Formula; Space group; Method; Result
ordered Ba₀.₁Sr₀.₆Ca₀.₃; P-1, No. 2; r²SCAN; "magnetisation 0.008 T; spin polarisation at Fermi level -2 %"
C16H15N3OS; P-1; r2SCAN+rVV10; "electrons per atom (filled shells, N 2p) 3.3; band centre from the valence band top (filled shells, N 2p) -5.91 eV; electrons per atom (filled shells, S 3p) 4.4; band centre from the valence band top (filled shells, S 3p) -1.36 eV"
YCu2In5; Immm; r²SCAN; "width of hyperbolic range 0.00 eV; mean interband ε2 from 800 to 2500 nm 58"
Ba₃(BH₄)₃(BO₃); Cmc2₁, No. 36; r²SCAN; electron effective mass 0.81 electron masses